Calculated properties

transition-state theory on rev-vdW-DF2//r²SCAN+rVV10 run on amorphous Al2O3 with 7.2 OH per nm², reaction [C2H5O]* + MoOCl4 → Cl* + [C2H5O]MoOCl3 at a full inhibitor layer of ethanol (bound by EtOH + OH* → C2H5O* + H2O; 5.4 per nm²), less one molecule per cell,, 1.11 nm² cell, gas at 10 Pa (remark: not checked against measurements; an unconfirmed saddle; in the adsorbed product the ligand only bridges to the surface; one patch of a glass that a learned potential made; the slab has a lower form; with estimated vibrations) finished: log10 of the net rate per site in s⁻¹, ignoring competing reactions (250 °C) = 0.6, log10 of the net rate per site in s⁻¹, ignoring competing reactions (400 °C) = 0.5, log10 of the net rate per site in s⁻¹, ignoring competing reactions (550 °C) = 0.3
transition-state theory on ωB97M-V//r²SCAN+rVV10 run on amorphous HfO2 with 6.7 OH/nm², reaction [C4H10N]* + Hf(NMe2)4 → NMe2* + [C4H10N]Hf(NMe2)3 (Hf(NMe2)4 = tetrakis(dimethylamido)hafnium) at a full inhibitor layer of butylamine (bound by BuNH2 + OH* → C4H10N* + H2O; 4.2 per nm²), less one molecule per cell,, 1.19 nm² surface unit cell, gas-phase pressure of 10 Pa (remark: not checked against measurements; from a constrained structure, not a true saddle; in the adsorbed product the ligand only bridges to the surface; one patch of a glass that a learned potential made; the constraint may raise the top; the products lie above the transition state; with estimated vibrations) finished: log10 of the net rate per site in s⁻¹, ignoring competing reactions (150 °C) = -5.4, log10 of the net rate per site in s⁻¹, ignoring competing reactions (250 °C) = -5.8, log10 of the net rate per site in s⁻¹, ignoring competing reactions (350 °C) = -6.1
transition-state theory on optB88-vdW//r²SCAN+rVV10 run on amorphous SiO2 with 4.1 OH/nm², reaction O-H* + Ru(C6H6)(chd) → O-Ru(C6H6)(chd·H)* (Ru(C6H6)(chd) = (benzene)(1,3-cyclohexadiene)ruthenium), 1.45 nm² surface unit cell, gas-phase pressure of 10 Pa (remark: r2SCAN+rVV10 missed its lab check on sticking probabilities; a lower path may exist; one patch of a glass that a learned potential made; the product can fall back, so it assumes a further step that takes 1 s; the slab has a lower form) finished: log10 of the net rate per site in s⁻¹, ignoring competing reactions (150 °C) = 2.8, log10 of the net rate per site in s⁻¹, ignoring competing reactions (250 °C) = -0.4, log10 of the net rate per site in s⁻¹, ignoring competing reactions (350 °C) = -2.7, log10 of the net rate per site in s⁻¹, ignoring competing reactions (450 °C) = -4.5
transition-state theory on r²SCAN+rVV10 run on β-phase Si3N4(0001) covered by 6.0 OH and 6.0 NH per nm², reaction O-H* + Mo(NMe2)4 → O-Mo(NMe2)3* + HNMe2 (Mo(NMe2)4 = tetrakis(dimethylamido)molybdenum), 1.50 nm² surface unit cell, gas-phase pressure of 10 Pa (remark: this method missed its lab check on sticking probabilities; from a constrained structure, not a true saddle; the slab has a lower form; with estimated vibrations) finished: log10 of the net rate per site in s⁻¹, ignoring competing reactions (150 °C) = 0.1, log10 of the net rate per site in s⁻¹, ignoring competing reactions (250 °C) = -0.7, log10 of the net rate per site in s⁻¹, ignoring competing reactions (350 °C) = -1.2, log10 of the net rate per site in s⁻¹, ignoring competing reactions (450 °C) = -1.6